DFT results

When a neutral Ga vacancy (V_Ga) (site 3 of 5) in gallium aluminum phosphide (Ga₇AlP₈) in Pm, No. 6 (supercell size: 32 atoms, reference: pure elements) is calculated with PBEsol+D3(BJ) (remark: doubtful: it includes the strain energy of another functional's geometry), the defect formation enthalpy ΔHf is 4.8 eV.
We ran r²SCAN+rVV10 on a Mo-for-Ge substitution (Mo_Ge) in L12 Ni₃Ge (1-in-8 replacement) and found that its ΔE_sub is 1.3 eV.
When a thin (100)-oriented layer of W-Rh-Co compound WRh₂Co (~8 Å slab cut parallel to {0001} of the hexagonal parent structure, with Cu occupying the outermost Co sites) is calculated with r2SCAN meta-GGA (remark: doubtful: a missing or small moment may come from starting with too little spin, or none), the electron work function is 5.2 eV.
When Mg4Pt3 in R-3m is calculated with PET-OMAD-S (machine-learned potential), the C44 is 35.90 GPa, the Poisson's ratio (Hill) is 0.324, the polycrystalline longitudinal elastic wave velocity vl is 3.988 km s⁻¹, the shear sound speed (polycrystalline) is 2.033 km s⁻¹ and the elastic Debye temperature θD is 262.5 K.
We ran DFT-LDA on the (100) face of V-Pt compound VPt₇ in I4/mmm, No. 139 (7.8 Å thick) (remark: doubtful: it includes the strain energy of another functional's geometry) and found that its specific surface energy is 2.8 J m-2.
We ran DFT-LDA on the (010) surface of CaSn2Se3 in C2/m (6.3 Å film) (remark: doubtful: it includes the strain energy of another functional's geometry) and found that its specific surface energy is 0.8 J m-2.
When tantalum aluminum boride (TaAlB) in C2/c, No. 15 is calculated with MS0, the DOS within ~0.4 eV of EF is 0.343 states/eV per atom.
We ran DFT (PBEsol) on the (100) face of strontium iridium nickel antimonide (SrIrNiSb₂) in P4/nmm, No. 129 (13.6 Å thick) and found that its specific surface energy is 0.8 J m-2.
We ran HSE06 hybrid DFT on Rh3Cu4 in I4/mmm and found that its heat of formation is 0.0 eV atom⁻¹.
We ran HSE06 hybrid DFT on the (010) face of cadmium zinc sulfide (Cd₂Zn₃S₅) in Cm, No. 8 (3.9 Å thick) and found that its electron affinity (EA) is 3.2 eV.
When a thin (101)-oriented layer of La-Pd-In compound LaPd₄In₂ (thickness: approx. 9 Å, indexing: ordered cell, substitution: Cd for outermost In) is calculated with DFT (PBEsol), the electron work function is 4.5 eV.
We ran DFT (PBEsol) on the Mg-Rh-Pd compound Mg₅Rh₄Pd in P4/mmm, No. 123 and found that its mean atomic volume is 15 A^3/atom.